Relaxed structures from a DFT study of Si on C's site near the interface of Al2O3 on 4H-SiC(0001)

They can include metastable forms and reference structures, such as a clean host or a free molecule. Learned potentials proposed many of the starting structures, and made any amorphous part.

A periodic cell (Al50C74H4O81Si76, charge +2), relaxed in HSE06:
285
Lattice="11.0974 0 0 -0.4268 11.0892 0 0.2194 0.2714 24.2736" pbc="T T T"
C 8.153 0.778 0.114
C 5.559 9.609 0.146
C 10.288 3.053 0.235
C 7.299 3.723 0.216
C 4.279 4.4 0.185
C 6.561 6.63 0.191
C 0.305 8.23 0.201
C 8.617 8.914 0.248
C 2.523 10.5 0.154
C 0.022 0.09 0.288
C 5.155 1.496 0.314
C 2.185 2.347 0.35
C 1.247 5.175 0.368
C 9.467 5.956 0.432
Si 6.494 0.28 0.818
Si 8.582 2.494 0.803
Si 4.925 6.071 0.801
Si 6.879 8.388 0.79
Si 0.431 1.83 0.89
Si 5.617 3.235 0.864
Si 7.762 5.414 0.905
Si 1.446 6.991 0.889
Si 0.819 9.899 0.866
Si 8.971 10.67 0.861
Si 3.463 1.113 0.983
Si 2.625 4.05 1.019
Si 9.822 7.698 1
Si 3.957 9.554 0.958
Si 10.663 4.694 1.072
C 6.45 0.284 2.724
C 8.581 2.506 2.729
C 4.736 6.213 2.699
C 6.885 8.43 2.702
C 3.854 9.193 2.744
C 3.451 1.05 2.818
C 0.475 1.796 2.777
C 5.588 3.255 2.756
C 2.603 4.016 2.85
C 7.721 5.457 2.788
C 1.718 6.96 2.761
C 9.852 7.698 2.847
C 0.895 9.922 2.754
C 9.002 10.66 2.754
C 10.7 4.726 2.893
Si 1.731 0.551 3.422
Si 9.853 1.292 3.404
Si 6.883 2.019 3.384
Si 3.899 2.786 3.448
Si 8.979 4.218 3.448
Si 6.019 4.976 3.409
Si 3.03 5.75 3.406
Si 8.138 7.191 3.419
Si 5.183 7.939 3.351
Si 2.143 8.689 3.404
Si 10.276 9.434 3.42
Si 7.305 10.15 3.386
Si 4.332 10.934 3.434
Si 0.893 3.499 3.473
Si 0.023 6.464 3.477
C 1.748 0.547 5.301
C 9.859 1.294 5.295
C 6.87 2.019 5.279
C 3.891 2.769 5.317
C 0.902 3.502 5.337
C 8.993 4.235 5.324
C 6.009 4.987 5.291
C 3.033 5.74 5.292
C 0.043 6.464 5.338
C 8.141 7.203 5.301
C 5.161 7.945 5.252
C 2.176 8.68 5.288
C 10.289 9.433 5.301
C 7.299 10.153 5.276
C 4.314 10.897 5.3
Si 6.454 0.295 5.926
Si 3.453 1.043 5.935
Si 0.469 1.776 5.945
Si 8.571 2.512 5.939
Si 5.603 3.26 5.932
Si 2.61 4.008 5.942
Si 7.719 5.479 5.936
Si 4.739 6.226 5.925
Si 1.753 6.958 5.947
Si 9.853 7.706 5.935
Si 6.865 8.436 5.924
Si 3.884 9.168 5.925
Si 0.898 9.912 5.935
Si 9.003 10.658 5.926
Si 10.708 4.732 5.955
C 6.441 0.292 7.804
C 3.462 1.041 7.808
C 0.479 1.773 7.819
C 8.568 2.514 7.819
C 5.61 3.267 7.809
C 2.615 4.003 7.819
C 10.714 4.733 7.827
C 7.731 5.486 7.807
C 4.744 6.226 7.808
C 1.757 6.95 7.823
C 9.86 7.707 7.805
C 6.864 8.436 7.805
C 3.884 9.174 7.812
C 0.907 9.902 7.812
C 9.002 10.658 7.805
Si 5.175 1.538 8.433
Si 2.191 2.275 8.449
Si 10.281 2.999 8.441
Si 4.327 4.497 8.441
Si 9.437 5.986 8.448
Si 8.572 8.932 8.444
Si 10.721 11.13 8.437
Si 8.137 0.786 8.451
Si 7.313 3.777 8.461
Si 1.327 5.223 8.462
Si 6.456 6.71 8.459
Si 3.462 7.45 8.458
Si 0.471 8.177 8.453
Si 5.59 9.659 8.468
Si 2.607 10.412 8.458
C 8.115 0.78 10.347
C 5.178 1.55 10.302
C 10.271 2.984 10.315
C 4.332 4.489 10.33
C 9.458 6.003 10.314
C 6.465 6.706 10.339
C 0.486 8.165 10.343
C 8.572 8.939 10.318
C 10.729 11.116 10.314
C 2.2 2.28 10.353
C 7.327 3.801 10.368
C 1.329 5.204 10.361
C 3.455 7.446 10.352
C 5.579 9.651 10.373
C 2.61 10.427 10.361
Si 0.476 1.761 10.9
Si 8.556 2.505 10.903
Si 5.63 3.268 10.915
Si 2.629 4.003 10.942
Si 10.688 4.725 10.939
Si 4.764 6.221 10.944
Si 9.002 10.657 10.911
Si 6.397 0.288 10.992
Si 3.489 1.07 10.966
Si 7.787 5.548 11.036
Si 1.753 6.919 10.964
Si 9.86 7.724 10.957
Si 6.875 8.422 11.002
Si 3.87 9.167 10.97
Si 0.906 9.883 10.955
H 0.509 1.709 12.374
H 4.733 6.194 12.434
O 10.579 4.659 12.52
O 9.11 10.74 12.545
O 6.161 0.32 12.621
O 3.631 1.168 12.645
O 8.444 2.457 12.564
O 5.635 3.197 12.585
O 2.793 4.015 12.618
O 1.849 6.872 12.626
O 9.765 7.902 12.608
O 6.922 8.295 12.6
O 3.719 9.267 12.632
O 0.893 9.688 12.603
O 7.999 5.723 12.66
Al 4.062 2.931 13.541
Al 8.13 7.429 13.547
Al 4.226 10.856 13.497
Al 9.378 4.077 13.658
Al 2.057 8.485 13.658
Al 10.188 9.441 13.671
Al 9.583 1.032 13.767
Al 6.921 2.377 13.759
Al 2.562 5.418 13.914
O 10.351 2.601 14.132
O 10.471 11.099 14.464
O 7.968 1.033 14.598
O 5.156 1.975 14.638
O 7.761 3.775 14.592
O 8.741 8.897 14.609
O 3.952 4.412 14.7
O 2.868 7.081 14.728
O 2.754 10.14 14.677
O 0.534 8.813 14.784
O 1.288 4.521 14.946
Al 1.084 10.98 14.921
O 2.018 1.602 14.956
O 9.784 5.214 15.043
Al 0.725 2.762 15.063
O 7.659 6.831 15.242
O 5.104 10.582 15.24
Al 7.984 5.148 15.708
Al 6.717 11.216 15.803
Al 0.164 5.475 15.943
Al 3.821 9.608 16.145
Al 4.763 1.294 16.228
Al 8.195 8.394 16.207
Al 4.453 4.358 16.38
Al 2.863 7.141 16.483
O 10.947 2.354 16.634
O 0.982 6.884 16.624
Al 0.413 8.621 16.588
O 0.623 10.607 16.695
O 6.222 4.369 16.754
O 4.561 7.982 16.757
O 6.408 1.383 16.911
O 7.43 10.032 16.881
O 2.348 8.851 16.988
O 4.02 2.732 17.053
O 9.753 8.47 17.167
O 8.89 5.068 17.317
O 3.255 5.505 17.257
O 3.55 11.053 17.261
Al 0.243 0.911 17.539
O 0.344 4.667 17.582
Al 6.857 2.951 17.675
Al 10.027 3.549 17.721
O 7.342 7.484 17.71
O 8.533 2.597 18.049
Al 5.656 7.786 18.132
Al 1.894 10.391 18.058
Al 1.872 5.078 18.35
Al 8.697 6.505 18.337
O 1.816 1.11 18.399
Al 3.261 2.124 18.509
O 9.702 11.192 18.576
O 0.629 9.055 18.712
Al 7.154 10.298 18.664
O 5.551 9.503 18.783
Al 9.905 9.111 18.966
O 10.595 2.627 19.242
O 2.366 3.534 19.191
O 4.64 1.356 19.41
Al 9.141 1.45 19.38
O 6.232 3.48 19.356
O 5.404 6.426 19.42
O 9.867 7.267 19.432
Al 4.364 10.664 19.423
O 7.387 0.787 19.534
O 8.218 9.319 19.635
O 8.178 5.54 19.75
O 1.581 6.231 19.701
O 2.663 10.307 19.688
Al 1.563 8.032 19.827
Al 6.529 5.123 19.907
Al 0.995 2.796 20.082
O 3.347 8.059 20.165
Al 5.908 2.105 20.455
Al 4.403 6.908 20.848
Al 9.413 6.279 20.914
O 10.243 9.685 21.042
O 1.479 1.369 21.068
O 9.57 1.137 21.208
O 0.676 4.083 21.243
O 4.6 10.415 21.224
Al 8.496 9.189 21.429
Al 2.997 9.514 21.375
Al 11.11 0.291 21.515
Al 1.444 5.713 21.467
O 1.399 8.761 21.479
O 4.399 2.622 21.598
O 3.399 5.584 21.661
O 8.27 7.396 21.699
O 7.163 2.316 21.807
O 6.446 5.119 21.754
O 10.977 6.761 21.755
O 5.684 7.809 21.766
O 9.217 4.658 22.018
O 7.208 10.308 21.995
Al 2.965 1.509 22.099
Al 8.195 0.897 22.36
Al 5.61 9.56 22.4
Al 7.637 3.931 22.516
Al 6.865 6.763 22.514
Al -0.053 8.501 22.496
Al 3.954 4.108 22.603
Al 10.787 4.153 22.74
O 3.653 8.554 22.775
O 2.788 11.052 23
O 9.306 9.134 23.143
O 0.384 0.334 23.158
O 2.607 2.86 23.192
O 1.19 5.217 23.255
H 5.354 1.778 23.494
H 9.73 6.267 23.618
Si 3.582 7.698 24.109

A periodic cell (Al50C74H4O81Si76, charge +1, net moment 1 μB), relaxed in HSE06:
285
Lattice="11.0974 0 0 -0.4268 11.0892 0 0.2194 0.2714 24.2736" pbc="T T T"
C 8.174 0.785 0.12
C 5.626 9.661 0.136
C 2.544 10.5 0.149
C 10.278 3.018 0.232
C 7.293 3.716 0.226
C 4.263 4.369 0.189
C 6.513 6.629 0.203
C 0.356 8.183 0.201
C 8.652 8.892 0.239
C 0.038 0.057 0.284
C 5.164 1.485 0.307
C 2.188 2.317 0.353
C 1.198 5.11 0.385
C 9.447 5.935 0.435
Si 6.506 0.266 0.8
Si 8.582 2.482 0.808
Si 4.878 6.018 0.811
Si 6.883 8.393 0.779
Si 0.438 1.802 0.886
Si 5.609 3.21 0.863
Si 7.736 5.405 0.914
Si 1.479 6.879 0.886
Si 3.972 9.361 0.869
Si 0.861 9.869 0.851
Si 8.984 10.657 0.856
Si 3.467 1.063 0.95
Si 2.604 4.009 1.019
Si 9.851 7.668 0.997
Si 10.639 4.651 1.074
C 6.459 0.274 2.719
C 8.581 2.494 2.735
C 4.725 6.196 2.699
C 6.892 8.418 2.697
C 3.878 9.189 2.74
C 0.907 9.898 2.746
C 3.457 1.025 2.8
C 0.477 1.775 2.776
C 5.588 3.239 2.757
C 7.715 5.445 2.794
C 1.724 6.93 2.764
C 9.861 7.678 2.844
C 9.01 10.643 2.751
C 2.6 3.991 2.853
C 10.693 4.705 2.898
Si 5.176 7.933 3.34
Si 1.744 0.529 3.409
Si 9.856 1.276 3.399
Si 6.882 1.998 3.38
Si 3.897 2.755 3.436
Si 6.014 4.958 3.407
Si 3.027 5.725 3.411
Si 8.14 7.181 3.413
Si 2.172 8.667 3.383
Si 10.289 9.417 3.41
Si 7.306 10.14 3.377
Si 4.334 10.894 3.409
Si 0.891 3.478 3.471
Si 8.976 4.203 3.452
Si 0.029 6.444 3.473
C 1.753 0.532 5.297
C 9.862 1.28 5.295
C 6.873 2.007 5.28
C 3.892 2.752 5.313
C 0.902 3.486 5.339
C 8.993 4.223 5.328
C 6.009 4.974 5.292
C 3.036 5.722 5.298
C 0.046 6.449 5.338
C 8.146 7.191 5.298
C 5.166 7.93 5.251
C 2.182 8.664 5.28
C 10.294 9.419 5.296
C 7.302 10.141 5.274
C 4.318 10.886 5.292
Si 6.452 0.282 5.919
Si 3.461 1.025 5.927
Si 0.473 1.759 5.94
Si 8.572 2.498 5.937
Si 5.603 3.245 5.926
Si 2.613 3.99 5.939
Si 7.72 5.468 5.933
Si 4.741 6.214 5.923
Si 1.757 6.946 5.941
Si 9.857 7.693 5.93
Si 6.868 8.424 5.918
Si 3.889 9.159 5.915
Si 0.905 9.896 5.926
Si 9.006 10.644 5.92
Si 10.71 4.719 5.954
C 6.444 0.281 7.803
C 3.465 1.031 7.807
C 0.481 1.762 7.819
C 8.571 2.503 7.82
C 5.611 3.256 7.808
C 2.617 3.991 7.819
C 10.717 4.723 7.829
C 7.733 5.477 7.807
C 4.747 6.216 7.809
C 1.76 6.939 7.822
C 9.863 7.697 7.803
C 6.867 8.426 7.804
C 3.887 9.163 7.81
C 0.911 9.891 7.809
C 9.005 10.647 7.803
Si 8.139 0.775 8.449
Si 5.177 1.527 8.43
Si 2.194 2.264 8.448
Si 10.284 2.988 8.441
Si 4.329 4.486 8.439
Si 9.439 5.977 8.446
Si 8.575 8.922 8.442
Si 10.724 11.118 8.434
Si 7.315 3.767 8.458
Si 1.331 5.214 8.46
Si 6.459 6.7 8.458
Si 3.464 7.442 8.456
Si 0.475 8.167 8.451
Si 5.592 9.649 8.464
Si 2.611 10.402 8.455
C 8.116 0.772 10.347
C 5.181 1.543 10.302
C 10.274 2.978 10.318
C 4.334 4.482 10.329
C 9.461 5.998 10.313
C 6.469 6.698 10.341
C 0.488 8.157 10.344
C 8.575 8.933 10.319
C 10.731 11.108 10.313
C 2.202 2.274 10.355
C 7.33 3.795 10.367
C 1.333 5.199 10.362
C 3.458 7.439 10.353
C 5.581 9.641 10.371
C 2.612 10.42 10.362
Si 0.478 1.753 10.899
Si 8.556 2.499 10.904
Si 5.633 3.263 10.913
Si 2.632 3.998 10.944
Si 10.692 4.721 10.938
Si 4.767 6.213 10.942
Si 9.004 10.652 10.912
Si 6.398 0.278 10.993
Si 3.492 1.065 10.968
Si 7.793 5.541 11.037
Si 1.757 6.913 10.969
Si 9.862 7.719 10.961
Si 6.878 8.415 11.002
Si 3.872 9.161 10.971
Si 0.909 9.875 10.955
H 0.51 1.699 12.374
H 4.737 6.187 12.432
O 10.586 4.671 12.52
O 9.108 10.745 12.546
O 6.156 0.301 12.619
O 3.637 1.169 12.648
O 8.438 2.456 12.563
O 5.638 3.202 12.584
O 2.796 4.02 12.621
O 1.855 6.872 12.632
O 9.767 7.904 12.613
O 6.925 8.288 12.6
O 3.719 9.262 12.633
O 0.892 9.68 12.602
O 8.012 5.717 12.662
Al 4.063 2.944 13.546
Al 4.223 10.851 13.498
Al 8.136 7.437 13.556
Al 9.38 4.11 13.662
Al 2.054 8.5 13.671
Al 10.191 9.452 13.682
Al 9.583 1.049 13.76
Al 6.926 2.403 13.77
Al 2.564 5.438 13.919
O 10.35 2.622 14.119
O 10.477 11.119 14.455
O 7.969 1.051 14.598
O 5.167 2.004 14.643
O 7.767 3.797 14.597
O 8.742 8.906 14.616
O 3.958 4.434 14.701
O 2.867 7.102 14.74
O 2.752 10.156 14.671
O 0.53 8.833 14.799
O 2.019 1.633 14.945
O 1.289 4.547 14.945
Al 1.086 11.01 14.938
Al 0.72 2.789 15.056
O 9.791 5.23 15.054
O 7.658 6.842 15.246
O 5.103 10.605 15.245
Al 7.982 5.165 15.729
Al 6.717 11.241 15.809
Al 0.172 5.503 15.956
Al 4.771 1.326 16.232
Al 8.181 8.409 16.22
Al 3.818 9.641 16.161
Al 4.461 4.389 16.384
Al 2.866 7.174 16.501
O 10.936 2.378 16.618
O 0.985 6.914 16.637
Al 0.409 8.652 16.613
O 0.62 10.649 16.705
O 6.234 4.397 16.754
O 4.554 8.014 16.791
O 6.418 1.418 16.913
O 7.429 10.055 16.879
O 2.344 8.891 16.986
O 4.037 2.764 17.061
O 9.741 8.49 17.179
O 3.521 11.107 17.234
O 8.905 5.11 17.33
O 3.263 5.529 17.259
Al 0.238 0.954 17.557
O 0.366 4.681 17.582
Al 6.852 2.986 17.704
Al 10.035 3.581 17.719
O 7.306 7.498 17.721
O 8.534 2.648 18.07
Al 1.902 10.427 18.078
Al 5.62 7.812 18.205
O 1.817 1.151 18.406
Al 1.893 5.089 18.367
Al 8.674 6.541 18.36
Al 3.288 2.131 18.514
O 9.689 11.211 18.57
O 0.63 9.08 18.698
Al 7.161 10.326 18.662
O 5.549 9.554 18.792
Al 9.903 9.146 18.986
O 10.627 2.621 19.201
O 2.393 3.544 19.195
O 4.684 1.368 19.408
Al 9.149 1.479 19.383
O 6.213 3.539 19.375
O 9.87 7.284 19.445
O 7.413 0.814 19.529
O 5.368 6.514 19.531
Al 4.379 10.675 19.5
O 8.197 9.31 19.622
O 1.563 6.231 19.71
O 2.668 10.393 19.722
O 8.146 5.577 19.766
Al 1.537 8.031 19.821
Al 6.482 5.195 19.953
Al 1.016 2.789 20.066
O 3.317 8.108 20.066
Al 5.905 2.161 20.474
Al 9.421 6.283 20.924
Al 4.308 7.055 21.016
O 10.215 9.728 20.984
O 1.482 1.37 21.06
O 9.609 1.21 21.206
O 0.668 4.067 21.227
O 4.611 10.381 21.278
O 1.342 8.827 21.431
Al 8.519 9.195 21.413
Al 2.968 9.519 21.415
Al 11.12 0.301 21.505
Al 1.458 5.687 21.477
O 4.404 2.607 21.6
O 3.379 5.534 21.636
O 8.295 7.405 21.722
O 7.18 2.35 21.806
O 6.452 5.155 21.793
O 10.996 6.76 21.759
O 5.752 7.92 21.799
O 9.226 4.662 22.017
O 7.294 10.38 21.966
Al 2.966 1.474 22.093
Al 8.249 0.96 22.371
Al 5.743 9.646 22.41
Al 7.639 3.962 22.529
Al 6.871 6.8 22.528
O 3.497 8.131 22.545
Al -0.031 8.476 22.513
Al 3.93 4.093 22.602
Al 10.79 4.117 22.734
O 2.758 10.973 22.931
O 9.35 9.132 23.13
O 0.377 0.327 23.151
O 2.606 2.823 23.186
O 1.17 5.173 23.255
H 5.37 1.772 23.487
H 9.718 6.238 23.621
Si 3.56 7.766 24.123

A periodic cell (Al50C74H4O81Si76), relaxed in HSE06:
285
Lattice="11.0974 0 0 -0.4268 11.0892 0 0.2194 0.2714 24.2736" pbc="T T T"
C 8.17 0.782 0.122
C 5.613 9.647 0.145
C 10.283 3.025 0.239
C 7.301 3.706 0.232
C 4.289 4.327 0.19
C 6.551 6.606 0.208
C 0.335 8.191 0.212
C 8.638 8.892 0.24
C 2.536 10.522 0.166
C 0.03 0.065 0.29
C 5.168 1.465 0.314
C 2.183 2.33 0.366
C 1.218 5.131 0.395
C 9.463 5.932 0.444
Si 4.862 6.028 0.741
Si 6.497 0.247 0.8
Si 8.585 2.481 0.808
Si 6.871 8.377 0.77
Si 3.924 9.348 0.848
Si 0.854 9.876 0.847
Si 3.458 1.069 0.945
Si 0.437 1.808 0.89
Si 5.606 3.194 0.857
Si 7.75 5.402 0.911
Si 1.505 6.923 0.865
Si 8.978 10.655 0.852
Si 2.619 4.021 1.013
Si 9.845 7.675 0.996
Si 10.66 4.663 1.076
C 6.46 0.269 2.723
C 8.585 2.49 2.739
C 4.733 6.187 2.684
C 6.89 8.412 2.696
C 3.873 9.191 2.74
C 0.903 9.9 2.748
C 3.455 1.026 2.801
C 0.477 1.776 2.783
C 5.593 3.231 2.759
C 7.722 5.439 2.797
C 1.722 6.934 2.764
C 9.857 7.679 2.848
C 9.008 10.641 2.752
C 2.605 3.993 2.853
C 10.698 4.705 2.902
Si 5.168 7.924 3.32
Si 1.745 0.528 3.406
Si 9.856 1.274 3.398
Si 6.882 1.995 3.376
Si 3.901 2.755 3.429
Si 8.979 4.201 3.448
Si 6.009 4.961 3.391
Si 3.035 5.732 3.394
Si 8.138 7.177 3.407
Si 2.173 8.666 3.378
Si 10.288 9.416 3.406
Si 7.303 10.133 3.372
Si 4.331 10.888 3.401
Si 0.898 3.481 3.467
Si 0.036 6.447 3.466
C 5.165 7.928 5.245
C 1.753 0.531 5.298
C 9.863 1.277 5.297
C 6.875 2.004 5.282
C 3.894 2.751 5.313
C 0.904 3.486 5.339
C 8.996 4.22 5.33
C 6.011 4.972 5.288
C 3.037 5.722 5.293
C 0.046 6.449 5.338
C 8.145 7.188 5.299
C 2.181 8.664 5.281
C 10.293 9.418 5.297
C 7.302 10.138 5.274
C 4.319 10.886 5.291
Si 6.452 0.279 5.913
Si 3.463 1.024 5.922
Si 0.475 1.759 5.936
Si 8.573 2.496 5.933
Si 5.605 3.245 5.919
Si 2.615 3.991 5.931
Si 10.712 4.718 5.948
Si 7.719 5.465 5.926
Si 4.743 6.212 5.913
Si 1.759 6.945 5.934
Si 9.857 7.691 5.925
Si 6.865 8.42 5.911
Si 3.89 9.157 5.907
Si 0.906 9.894 5.921
Si 9.005 10.641 5.916
C 6.445 0.279 7.802
C 3.466 1.03 7.807
C 0.482 1.761 7.819
C 8.572 2.501 7.821
C 5.612 3.254 7.807
C 2.618 3.99 7.817
C 10.718 4.721 7.828
C 7.734 5.475 7.806
C 4.748 6.214 7.807
C 1.761 6.938 7.821
C 9.863 7.696 7.803
C 6.867 8.424 7.803
C 3.888 9.162 7.808
C 0.911 9.89 7.809
C 9.005 10.645 7.803
Si 8.139 0.773 8.446
Si 5.178 1.525 8.426
Si 2.195 2.264 8.444
Si 10.284 2.987 8.438
Si 4.33 4.485 8.434
Si 9.44 5.976 8.442
Si 0.475 8.165 8.447
Si 8.575 8.92 8.438
Si 10.724 11.117 8.431
Si 7.315 3.765 8.454
Si 1.333 5.213 8.456
Si 6.459 6.698 8.453
Si 3.465 7.44 8.451
Si 5.592 9.646 8.46
Si 2.612 10.4 8.45
C 8.116 0.771 10.347
C 5.181 1.542 10.301
C 10.274 2.976 10.318
C 4.335 4.48 10.328
C 9.462 5.996 10.312
C 6.47 6.696 10.339
C 0.489 8.155 10.343
C 8.575 8.931 10.318
C 10.732 11.106 10.313
C 2.203 2.273 10.355
C 7.33 3.793 10.366
C 1.334 5.198 10.362
C 3.458 7.438 10.352
C 5.582 9.639 10.37
C 2.612 10.419 10.361
Si 0.479 1.752 10.897
Si 8.556 2.497 10.901
Si 5.633 3.261 10.912
Si 2.633 3.997 10.943
Si 10.693 4.72 10.935
Si 4.767 6.212 10.938
Si 9.004 10.65 10.91
Si 6.398 0.277 10.991
Si 3.493 1.063 10.966
Si 7.793 5.539 11.034
Si 1.758 6.912 10.967
Si 9.863 7.718 10.959
Si 6.879 8.412 11
Si 3.873 9.159 10.969
Si 0.909 9.873 10.952
H 0.51 1.699 12.371
H 4.737 6.185 12.429
O 10.588 4.67 12.517
O 9.107 10.743 12.546
O 6.156 0.3 12.617
O 3.637 1.168 12.646
O 8.436 2.454 12.562
O 5.637 3.201 12.584
O 2.797 4.02 12.622
O 1.856 6.872 12.633
O 9.768 7.902 12.612
O 6.928 8.284 12.598
O 3.721 9.26 12.631
O 0.891 9.677 12.6
O 8.015 5.713 12.661
Al 4.061 2.943 13.547
Al 4.224 10.848 13.498
Al 8.139 7.434 13.557
Al 9.378 4.115 13.66
Al 2.053 8.502 13.674
Al 10.193 9.451 13.683
Al 9.582 1.05 13.758
Al 6.926 2.403 13.771
Al 2.563 5.439 13.923
O 10.346 2.625 14.118
O 10.477 11.121 14.452
O 7.968 1.05 14.597
O 5.163 2.002 14.643
O 7.767 3.799 14.596
O 8.744 8.901 14.616
O 3.956 4.433 14.706
O 2.867 7.103 14.742
O 2.75 10.156 14.666
O 0.529 8.837 14.802
O 2.017 1.638 14.939
O 1.285 4.55 14.946
Al 1.085 11.012 14.944
O 9.792 5.235 15.049
Al 0.716 2.791 15.059
O 7.655 6.839 15.243
O 5.108 10.595 15.236
Al 7.981 5.164 15.734
Al 6.712 11.241 15.809
Al 0.169 5.505 15.963
Al 4.766 1.335 16.237
Al 8.18 8.409 16.224
Al 3.82 9.643 16.161
Al 4.46 4.393 16.391
Al 2.864 7.178 16.505
O 10.935 2.381 16.617
O 0.983 6.918 16.634
Al 0.407 8.658 16.623
O 0.619 10.654 16.706
O 6.236 4.395 16.756
O 4.553 8.014 16.795
O 6.416 1.423 16.907
O 7.426 10.053 16.873
O 2.344 8.895 16.982
O 4.037 2.77 17.071
O 9.738 8.491 17.182
O 3.512 11.115 17.212
O 8.915 5.12 17.326
O 3.26 5.531 17.261
Al 0.24 0.961 17.567
O 0.371 4.682 17.585
Al 6.846 2.984 17.721
Al 10.036 3.585 17.725
O 7.3 7.497 17.717
O 8.532 2.661 18.076
Al 1.908 10.432 18.081
Al 5.613 7.812 18.22
O 1.823 1.151 18.401
Al 1.894 5.094 18.38
Al 8.673 6.548 18.364
Al 3.29 2.131 18.526
O 9.69 11.212 18.565
O 0.634 9.08 18.693
Al 7.163 10.32 18.66
O 5.546 9.559 18.79
Al 9.907 9.151 19.003
O 10.633 2.616 19.194
O 2.39 3.544 19.2
O 4.693 1.363 19.408
Al 9.146 1.475 19.384
O 6.199 3.548 19.383
O 9.875 7.281 19.444
O 7.428 0.804 19.506
O 5.368 6.523 19.543
Al 4.385 10.666 19.535
O 8.191 9.296 19.616
O 1.565 6.24 19.715
O 2.67 10.399 19.726
O 8.149 5.574 19.76
Al 1.549 8.044 19.829
Al 6.482 5.206 19.967
Al 1.01 2.8 20.079
O 3.323 8.116 20.061
Al 5.868 2.189 20.502
Al 9.426 6.28 20.927
O 10.203 9.743 20.963
O 1.469 1.373 21.056
Al 4.297 7.077 21.055
O 9.599 1.22 21.204
O 0.661 4.08 21.229
O 4.615 10.376 21.297
O 1.328 8.84 21.433
Al 8.517 9.194 21.415
Al 11.108 0.305 21.51
Al 1.467 5.693 21.49
Al 2.961 9.526 21.463
O 4.38 2.606 21.599
O 3.379 5.526 21.636
O 8.3 7.404 21.712
O 7.168 2.352 21.803
O 6.465 5.158 21.795
O 10.999 6.761 21.763
O 5.77 7.923 21.808
O 9.229 4.663 22.017
O 7.291 10.383 21.962
Al 2.941 1.47 22.107
Al 8.242 0.962 22.376
Al 5.747 9.641 22.432
Al 7.641 3.964 22.541
Al 6.885 6.802 22.544
O 3.495 8.11 22.527
Al -0.025 8.465 22.54
Al 3.918 4.09 22.622
Al 10.795 4.133 22.749
O 2.743 10.967 22.918
O 9.347 9.134 23.125
O 0.368 0.347 23.153
O 2.588 2.822 23.189
O 1.18 5.18 23.259
H 5.373 1.755 23.494
H 9.727 6.238 23.629
Si 3.607 7.731 24.134
